crystal & space group & system & method & remark & result \\
\hline
PbSe & Fm-3m, No. 225 & (111) coherent twin boundary with a cation twin plane & PBEsol on r²SCAN geometries & not checked against measurements & fault energy per unit area 183 mJ/m² \\
NiAl & Pm-3m, No. 221 & antiphase domain boundary on (110), with a shift of 1/2[1-11], after sliding sideways from the ideal structure, under 3% tensile strain along the plane's normal, counting the work against that constant stress & r²SCAN & this method missed its lab check & fault energy per unit area 469 mJ/m² \\
GaP & P63mc, No. 186 & extrinsic SF on (0001) & r²SCAN & not checked against measurements & fault energy per unit area -76.4 mJ/m²; unrelaxed fault energy -73.5 mJ/m² \\
ZnO & P63mc, No. 186 & (10-10) IDB*, under 2% compressive biaxial strain in the plane & r²SCAN & not checked against measurements & fault energy per unit area 199 mJ/m² \\
Sc & P63/mmc, No. 194 & coherent twin boundary with (10-12) as the twin plane & RPBE on r²SCAN geometries & not checked against measurements & fault energy per unit area 164 mJ/m² \\
the I2 stacking fault on (0001) in a random hcp Ru0.917Pt0.083 alloy & - & without segregation & r²SCAN & this method missed its lab check & stacking fault energy (SFE) 509 mJ/m² \\
BAs & F-43m & intrinsic stacking fault on (111), under 3% tensile strain along the plane's normal, counting the work against that constant stress & LDA on r²SCAN geometries & not checked against measurements & fault energy per unit area -4.9 mJ/m² \\
GaAs & F-43m, No. 216 & coherent twin boundary with (111) as the twin plane, a rotation twin, with 10×10²⁰ free electrons per cm³ & r²SCAN & not checked against measurements & fault energy per unit area 17.8 mJ/m² \\
Ir & Fm-3m, No. 225 & coherent twin boundary with (111) as the twin plane, under 2% tensile biaxial strain in the plane & RPBE on r²SCAN geometries & not checked against measurements & fault energy per unit area 142 mJ/m² \\
InP & F-43m, No. 216 & antiphase domain boundary on (110), after sliding sideways from the ideal structure, with 2×10²⁰ free holes per cm³ & LDA on r²SCAN geometries & not checked against measurements & fault energy per unit area 354 mJ/m² \\
the intrinsic stacking fault on (111) in a random fcc Ir0.833Ru0.167 alloy & - & without segregation & PBEsol on r²SCAN geometries & the same calculation in r2SCAN missed its lab check & stacking fault energy (SFE) 300 mJ/m² \\
GaN & P63mc & I2 stacking fault on (0001) & r²SCAN & this method missed its lab check & fault energy per unit area 52.3 mJ/m²; unrelaxed fault energy 52.7 mJ/m² \\
random fcc Cu0.917Mg0.083 alloy with an intrinsic stacking fault on (111) & - & without segregation & PBEsol on r²SCAN geometries & the same calculation in r2SCAN missed its lab check & stacking fault energy (SFE) 26.2 mJ/m² \\
Mg & P63/mmc & coherent twin boundary on (10-11) & PBEsol on r²SCAN geometries & not checked against measurements & fault energy per unit area 88.0 mJ/m² \\
Ge & P63/mmc, No. 194 & prismatic SF lying in the (11-20) plane, with a shift of 1/2[1-101] & r²SCAN & not checked against measurements & fault energy per unit area 504 mJ/m² \\
ZnSe & F-43m, No. 216 & intrinsic stacking fault (ISF) on (111), with 10×10²⁰ free electrons per cm³ & LDA on r²SCAN geometries & not checked against measurements & fault energy per unit area 29.7 mJ/m² \\